Calculated properties

tetragonal BiLi<sub>6</sub>Sb (No. 123)
functional: LDA
mixing energy relative to Li<sub>3</sub>Sb and Li<sub>3</sub>Bi in the Fm-3m structure: 1.497 meV atom⁻¹